Simulation summary

r2SCAN+rVV10 run on hydroxylated monoclinic HfO2(-111) surface (2.3 terminal OH/nm², 2.3 bridging OH/nm²), surface O atom (bonded to Hf, and to Mo of the adsorbate; accepting an H bond from O; 0.1 Å above the adsorbate-free surface's top heavy atom) beside the adsorbed product of the step O-H* + MoO2Cl2 → O-MoO2Cl* + HCl, adsorbed at a surface density of 0.76 × 10¹⁴ per cm² (remark: the product may have lower forms) finished: O–Hf bond length = 2.20 Å, interatomic distance of the O-Mo bond (substrate to adsorbate) = 1.78 Å, H-to-acceptor distance in the hydrogen bond received from oxygen = 2.10 Å